formula & symmetry & case & method & remark & result \\
\hline
reaction Si2H6* → SiH3SiH2* + H* on Si-terminated ZrSi2(021) (axes c < a < b) & - & - & rev-vdW-DF2 & - & TS Si···H distance (bond cleavage) 1.78 Å; transition-state imaginary-mode wavenumber with immobile slab atoms, sign dropped 231 1/cm; net charge on the adsorbate at the saddle point (Bader partitioning) -0.44 e; ΔE$_{ZPE}$‡ for the forward reaction -0.07 eV \\
Mo & Im-3m & free-standing 0.79 nm diameter [110] nanowire, 14 atoms per repeat, 300 K, current along the wire & RPBE on rescaled r²SCAN geometries & not checked against measurements & ballistic conductance 7.42 G₀; ballistic Landauer conductance per cross-sectional area G/A 1.15 ×10¹⁵ S/m²; ballistic conductance per unit area normalised by its bulk value 0.988; conductivity relative to bulk at the same constant relaxation time 0.385; percentage of ballistic conductance carried by majority-spin electrons 36 % \\
pair of neutral Li and Mg atoms in vacuum & - & lowest-energy electronic solution found, classical scattering integral over the repulsive part of the pair potential, energy as E$_{CM}$ & scalar-relativistic CCSD(T) & not checked against measurements & σ$_{MT}$(E = 100 eV) 1.31 Å²; σ$_{MT}$(E = 300 eV) 0.594 Å²; σ$_{MT}$(E = 1000 eV) 0.184 Å²; σ$_{MT}$(E = 3000 eV) 0.0557 Å² \\
model of the nitrided Si(001)–SiO$_2$ interface & - & Si atom (bonded to 4 O at 1.61 to 1.63 Å; bonded to the added O; 1.6 Å into the amorphous SiO2 from the interface) at an N dangling bond (backed by two Si) with O in place of the N (charge 0; 1.9 Å into the amorphous SiO2 from the interface) in a stack & HSE06 & one small model of the interface & IAO-derived net atomic charge q(Si) in the ground state 1.82 e \\
1T-HfS$_2$ & - & Ge$_\text{S}$ defect & DD-RSH-CAM & a charge may not be stable; a further charge may be stable & lowest stable charge state q -2 e \\
an isolated pair of neutral Ni and Ru atoms & - & lowest electronic state found, positive if the Ru end is positive & scalar-relativistic r²SCAN & - & electric dipole moment at an internuclear distance of 0.7 Å 2.38 D; electric dipole moment at an internuclear distance of 0.8 Å 2.35 D; electric dipole moment at an internuclear distance of 0.9 Å 2.11 D; electric dipole moment at an internuclear distance of 1 Å 1.98 D; electric dipole moment at an internuclear distance of 1.1 Å 1.93 D; electric dipole moment at an internuclear distance of 1.2 Å 1.88 D \\
borophosphosilicate glass with three B and two P to 14 Si (modelled as Si28B6P4O75) & - & reaction P-O + NH3 → P-NH2 + H-O of one molecule with one P-O bond, at one 1.57 Å bond picked as typical, with the attacked P bonded to 4 O, and the leaving O to 1 P and 1 Si at an angle of 138° to the bond & r²SCAN+rVV10 & barely checked against measurements; the glass is a bond-switching model; probably about 0.2 eV too low, to judge by coupled cluster on molecules; the highest of 2 saddles; the H passes by way of another atom; a higher saddle may lie on the way & ΔE‡ (relative to the separated gas molecule and glass) 1.39 eV \\
clean Si(001)-2×1 & - & band of the bend of SiH bonded to three Si (2 modes per cell) at the reacting site after the step Si2H6(g) → Si2H5* + H* (at the two atoms of one dimer (bare Si and bare Si)), 2.4 nm² cell & rev-vdW-DF2 & not checked against measurements; the product may have lower forms & per-cell infrared absorption intensity for light polarized normal to the surface 0.1 km/mol \\
Ni(CH$_2$CHCH$_2$)$_2$/Si$_2$Cl$_6$/H$_2$ thermal ALD of NiSi (dosed in that order) on Ni/Si-terminated NiSi(111) & - & doses: 10 Pa for 2 s then 100 Pa for 10 s then 100 Pa for 10 s, with 5 s purges & a mean-field microkinetic model on r²SCAN+rVV10//rev-vdW-DF2 (worse than guessing on published processes) & this model missed its lab check; growth from the precursor alone may be false; the model has no sink for the precursor's carbon, so any that stays limits growth; self-limited growth, off the film's composition, with solid C favoured; not yet steady & net Ni GPC at 300 °C 0.42 atoms/nm²; net Si GPC at 300 °C 0.00 atoms/nm² \\
beta-MoB & Cmcm & - & r²SCAN + SOC & not checked against measurements & λ$_{ep}$ 0.582; λ$_{tr}$ (∥ a) 0.616; λ$_{tr}$ along the b axis 0.576; transport EPC constant λ$_{tr}$ (c axis) 0.631; logarithmic average phonon frequency ω$_{log}$ 30.1 meV \\
hydroxyl-terminated wurtzite ZnO(0001) with bridging OH at a surface density of 5.6 nm⁻² & - & C atom (bonded to 3 H and C) of intact adsorbed EtOH, θ = 0.92 nm⁻² & r²SCAN on r²SCAN+rVV10 geometries & the slab has an unscreened polarization field; at best metastable, as a reacted form is lower; a bond of the surface opens & ground-state QTAIM charge of C 0.01 e; Bader atomic charge q(C) in the core-hole final state, hole charge counted -1.11 e; extra electrons in the adsorbate's Bader volumes with the core hole relative to the ground state (overestimate of charge transfer) 0.12 \\
layered hexagonal (held flat) GaN with Zn on 8.33% of the cation sites and O on 8.33% of the anion sites & - & stress-free, one quasi-random Ga44Zn4N44O4 cell & r²SCAN+rVV10 & - & ECN(O) 3.1; mean bond length at O sites 1.941 Å \\
As1 Ga1 & F-43m & Bi on As's site at the extrinsic stacking fault on (111), net charge 0 e & r²SCAN (VASP) & not checked against measurements & segregation energy at the site closest to the fault plane (negative = bound) -0.004 eV; minimum segregation energy among sites near the fault, negative if attractive -0.030 eV \\
the reaction CHOH* → HCO* + H* on Ni-terminated δ-Ni2Si(100) (axes b < a < c) & - & - & optB88-vdW//rev-vdW-DF2 & the same calculation in rev-vdW-DF2 missed its lab check & E$_a$ from the adsorbed reactant 0.53 eV \\
V_Ga near the a-HfO$_2$/a-InGa$_3$Zn$_2$O$_8$ interface & - & d$_{int}$ = 3.0 Å (in a-InGa$_3$Zn$_2$O$_8$, from interface #1) & HISS & one site in one model; shallow levels aren't counted; the defect moves or rebonds away from this site; includes a wider rearrangement of the stack & preferred charge state for a Fermi level at the valence band top of amorphous InGa$_3$Zn$_2$O$_8$ 3 e; q at E$_F$ = E$_{CBM}$ of amorphous InGa$_3$Zn$_2$O$_8$ -3 e \\
orthorhombic Hf0.5Zr0.5O2(100) on amorphous Al2O3 & - & O atom (bonded to 3 Al at 1.76 to 1.85 Å; 4.7 Å into the amorphous Al2O3 from the interface) in a stack & PBEsol ΔSCF on HSE06 geometries & atoms' shifts narrowly missed their lab check; one small model of the interface; the alloy is an ordered stand-in; includes this model's interface dipole & O 1s core-level shift (CLS) from the average BE inside the orthorhombic Hf$_{0.5}$Zr$_{0.5}$O$_2$ layer 1.40 eV; initial-state part of the O 1s shift (relative to the mean line inside the orthorhombic Hf0.5Zr0.5O2) 0.14 eV; final-state (screening) part of the O 1s shift (relative to the mean line inside the orthorhombic Hf0.5Zr0.5O2) 1.26 eV \\
Ru(0001) with one fcc-bound H atom per top-layer Ru atom & - & C atom (in C9H24NO3Si, which has no bond to the surface; bonded to 2 H, O and C; 4.1 Å above the adsorbate-free surface's top heavy atom; one of 2 alike) of reacted (3-aminopropyl)triethoxysilane (turned into C9H24NO3Si (with H from the slab, with no bond to the surface)), θ = 0.63 nm⁻² & r²SCAN on r²SCAN+rVV10 geometries & other products may be lower & ground-state QTAIM charge of C 0.50 e \\
TiCl$_2$ on Si-terminated C54 TiSi$_2$(111) with 13.2 preadsorbed Si atoms per nm² & - & in-plane cell area 1.36 nm² & rev-vdW-DF2 & this method missed its lab check on clean surfaces; the search may have missed a lower arrangement of the layer & ΔE$_f$ (vs. Ti(s), HCl(g), H$_2$(g)) -3.82 eV \\
zinc-blende SiGe & F-43m & C$_\text{i}$ defect, ordered alloy, lowest-energy configuration along the migration path & PBEsol & not checked against measurements & defect relaxation volume for q = 0 8.7 Å3 \\
a-InGaZnO$_4$ & - & O atom (neighbours Ga at 1.81 Å (which has 4 O), Zn at 1.96 Å (4 O), Zn at 1.96 Å (4 O); 2.81 Å from the defect) at an O vacancy (charge 0; the missing O was bonded to 1 In, 1 Ga and 2 Zn; nearest metals In at 1.7 Å, Ga at 1.7 Å, Zn at 2.4 Å, Zn at 2.8 Å and In at 3.6 Å) & r2SCAN & such values missed their lab check; a learned potential made the glass & C_Q (e²qQ/h) of ¹⁷O 4.91 MHz; EFG tensor asymmetry 0.77 \\
the gas-phase ion-pair formation e⁻ + InH2(NiPr2) → InH(NiPr2)⁺ + H⁻ + e⁻ & - & - & ωB97M-V//ωB97X-D3(BJ) & not checked against measurements & 0 K thermochemical threshold energy 8.13 eV \\
an isolated pair of neutral As and Mo atoms & - & lowest electronic state found, relative to the separate atoms & scalar-relativistic CCSD(T) & not checked against measurements & E$_{int}$ at R = 0.45 Å 2939.8 eV; E$_{int}$ at R = 0.5 Å 2154.4 eV; E$_{int}$ at R = 0.6 Å 1133.3 eV; E$_{int}$ at R = 0.7 Å 644.4 eV; E$_{int}$ at R = 0.8 Å 392.7 eV; E$_{int}$ at R = 0.9 Å 249.4 eV \\
the gas-phase dissociative electron attachment e⁻ + Ni(O2CH) → Ni⁻ + O2CH & - & - & ωB97M-V//ωB97X-D3(BJ) & not checked against measurements & 0 K thermochemical threshold energy 3.15 eV \\
tetragonal (P42/nmc) Hf0.5Zr0.5O2 with Ba on 3.12% of the cation sites and compensating vacancies on 1.56% of the O sites & - & clamped to the polar phase's (001) plane at -3% biaxial strain, in its own lowest orientation, one quasi-random Zr16Hf15BaO63 cell & r²SCAN+rVV10 & the tetragonal cell is distorted, and is tetragonal only on average & ECN(Ba) 8.2; mean bond length at Ba sites 2.614 Å; ECN(Hf) 6.5; mean bond length at Hf sites 2.112 Å; ECN(Zr) 6.5; mean bond length at Zr sites 2.126 Å \\
C & Fd-3m & Na$_\text{i}$ defect, net charge +1 e & r2SCAN & - & onsite force constant Φ$_{ii}$ of the sodium atom along any direction 56.3 eV/Å² \\
amorphous 4:1:1 indium-gallium-zinc oxide & - & O atom (bonded to 4 In; 2.80 Å from the defect) at an O vacancy holding two H (charge +2; as one H on metal and a hydroxyl; the missing O was bonded to 4 In; nearest metals In at 2.1 Å, In at 2.2 Å, In at 2.3 Å, In at 2.7 Å and In at 3.6 Å) & r2SCAN & not checked against measurements; a learned potential made the glass; includes a lasting rearrangement of the glass; without the cell's charged background, about 0.2 eV higher per unit of positive charge; with the core hole its sign may differ & initial-state O 1s core-level binding energy shift relative to the O average in the defect-free film -0.32 eV; defect-induced initial-state shift in the O 1s binding energy of the same atom 0.15 eV \\
Al1 P1 & F-43m & perfect 60° dislocation, Burgers vector 1/2⟨110⟩, line along ⟨110⟩, glide plane (111), core structure: shuffle set, with a fivefold column, dipole array with cores 18 Å apart & r2SCAN & not checked against measurements & minimum bond angle at the Al core 76 degrees; θ$_{max}$ at the Al core 147 degrees; (ΔV/V$_{bulk}$)_min of the atomic Voronoi cells at the Al core -8.2 %; max[(V$_{Voronoi}$ − V$_{bulk}$)/V$_{bulk}$] over atoms at the Al core 6.5 % \\
unsupported 8-cation-layer (111) slab cleaved from ferroelectric o-ZrO$_2$ (Pca21) & - & polarization along c, H$_2$O adsorbed on both sides, 4 per side per 46 Å² surface cell & r²SCAN+rVV10 & not checked against measurements & mean metal–OH distance for OH bonded to 2 metal atoms at the negative polar face 2.15 Å; mean atoms-in-molecules (AIM) charge of OH shared by 2 cations on the negatively poled face -0.69 e; mean Bader charge of H2O bound to no cations (at the polarization's negative face) 0.01 e; average M–H$_2$O bond length for H$_2$O attached to 1 metal center at the P− surface 2.30 Å; average Bader charge q$_B$ of H$_2$O attached to 1 cation on the negatively polarised face 0.00 e \\
[Au(C$_3$H$_4$N$_2$)(H$_2$O)$_3$]³⁺ in aqueous solution & - & square planar, singlet, ligand bound by 1 ring N, protonated at ring N; ligand, in any protonation state: pyrazole & ωB97M-V/SMD//B3LYP-D4 with no outer waters & - & E(HOMO) -10.651 eV; ε$_{LUMO}$ (orbital may be diffuse) -2.882 eV; continuum solvation energy -1933.4 kJ mol⁻¹; dipole moment in the center-of-mass frame 7.65 D \\
bare monoclinic HfO2(-111) & - & band of the skeletal bend at Hf bonded to three Cl and two O (mixed with the antisymmetric Hf-O stretch of O bonded to four Hf; antisymmetric Hf-O stretch of O bonded to three Hf; the lower in wavenumber of 2 such; one mode per cell) at the reacting site after the step HfCl4 → HfCl3* + Cl*, 1.3 nm² cell & r²SCAN+rVV10 & such values missed their lab check in r2SCAN+rVV10; the product may have lower forms; less sure, as it couples to atoms that were held & harmonic frequency ω 463 1/cm \\
the gas-phase oxidative addition Mo(CH2CHCH2)Cp(CO) + H2 → MoH2(CH2CHCH2)Cp(CO) & - & - & PW6B95-D3(BJ)//ωB97X-D3(BJ) & the same calculation in ωB97M-V missed its lab check on activation energies & enthalpy change at 298 K from the separated reactants to the singlet activated complex of step 2 of 2 -76.4 kJ mol⁻¹ \\
A-La$_2$O$_3$ & - & Nb$_\text{La}$ defect & DD-RSH-CAM & a further charge may be stable & highest thermodynamically stable charge state 2 e; lowest stable charge state q -2 e \\